* Al2Sr3Si4 in C2/m: r2SCAN interband contribution to ε_2 at 0.5 eV 28, interband contribution to ε_2 at 0.75 eV 32, interband contribution to ε_2 at 1 eV 23, interband contribution to ε_2 at 1.25 eV 11, interband contribution to ε_2 at 1.5 eV 7.7, interband contribution to ε_2 at 2 eV 5.9
* BePd2 in I4/mmm: r2SCAN interband contribution to ε_2 at 3 eV 10, interband contribution to ε_2 at 5 eV 5.2
* GaCuPt in P3m1: r2SCAN interband contribution to ε_2 at 0.5 eV 5.1, interband contribution to ε_2 at 0.75 eV 26, interband contribution to ε_2 at 1 eV 30, interband contribution to ε_2 at 1.25 eV 14, interband contribution to ε_2 at 1.5 eV 10, interband contribution to ε_2 at 2 eV 11
* Cu2SrGeP in I4mm: r2SCAN interband contribution to ε_2 at 0.5 eV 9.1, interband contribution to ε_2 at 0.75 eV 6.6, interband contribution to ε_2 at 1 eV 6.3, interband contribution to ε_2 at 1.25 eV 6.6, interband contribution to ε_2 at 1.5 eV 17, interband contribution to ε_2 at 2 eV 14
* Pd6B in C2/c: r2SCAN interband contribution to ε_2 at 0.5 eV 49, interband contribution to ε_2 at 0.75 eV 46, interband contribution to ε_2 at 1 eV 35, interband contribution to ε_2 at 1.25 eV 28, interband contribution to ε_2 at 1.5 eV 23, interband contribution to ε_2 at 2 eV 18
* Y4SbPTe2 in P2/m: r2SCAN+rVV10 interband contribution to ε_2 at 0.5 eV 14, interband contribution to ε_2 at 0.75 eV 4.9, interband contribution to ε_2 at 1 eV 5.8, interband contribution to ε_2 at 1.25 eV 5.7, interband contribution to ε_2 at 1.5 eV 4.0, interband contribution to ε_2 at 2 eV 5.2
* Pd3Sr2Sb2 in C2/m: r2SCAN interband contribution to ε_2 at 3 eV 8.6, interband contribution to ε_2 at 5 eV 6.1
* TiRhSi in P21/m: r2SCAN interband contribution to ε_2 at 3 eV 15, interband contribution to ε_2 at 5 eV 9.0
* In6Ag6Ba in Immm: r2SCAN interband contribution to ε_2 at 3 eV 8.9, interband contribution to ε_2 at 5 eV 3.2
* Ga3PdSc in Pm-3m: r2SCAN interband contribution to ε_2 at 0.5 eV 40, interband contribution to ε_2 at 0.75 eV 30, interband contribution to ε_2 at 1 eV 26, interband contribution to ε_2 at 1.25 eV 32, interband contribution to ε_2 at 1.5 eV 33, interband contribution to ε_2 at 2 eV 21
* Pb2Lu in I4/mmm: r2SCAN interband contribution to ε_2 at 0.5 eV 65, interband contribution to ε_2 at 0.75 eV 28, interband contribution to ε_2 at 1 eV 20, interband contribution to ε_2 at 1.25 eV 26, interband contribution to ε_2 at 1.5 eV 34, interband contribution to ε_2 at 2 eV 20
* BaMg2Rh in Cmcm: r2SCAN interband contribution to ε_2 at 3 eV 7.8, interband contribution to ε_2 at 5 eV 3.2